adsorbate-free Cu(100) surface, ordered monolayer of the thiol C10H5F17S (R-SH → RS* + ½ H2, R = 1H,1H,2H,2H-perfluorodecyl), 3.16 molecules per nm², 1 per cell
functional: optB88-vdW on rev-vdW-DF2 geometries
remark: this kind of calculation missed its lab check; without the metal adatoms that real thiolates bind; such changes were mostly too negative; noisy by about 0.05 eV
ΔWF upon coating: 0.18 eV

α-Al2O3 (surface orientation (0001), no adsorbates), ordered monolayer of the thiol C10H5F17S (R-SH → RS* + H*, R = 1H,1H,2H,2H-perfluorodecyl, H* on a surface anion), 2.04 molecules per nm², 2 per cell
functional: optB88-vdW on rev-vdW-DF2 geometries
remark: this kind of calculation missed its lab check; such changes were mostly too negative; a surface atom has sunk, which raises the work function, and another form may be as low
Φ_coated − Φ_uncoated (step in E_vac at zero band bending): 0.57 eV

bare monoclinic HfO2(-111), ordered monolayer of the alcohol C10H5F17O (R-OH → RO* + H*, R = 1H,1H,2H,2H-perfluorodecyl, H* on a surface anion), 2.29 molecules per nm², 1 per cell
functional: r2SCAN+rVV10 on rev-vdW-DF2 geometries
remark: this kind of calculation missed its lab check; such changes were mostly too negative
Φ_coated − Φ_uncoated (step in E_vac at zero band bending): -1.18 eV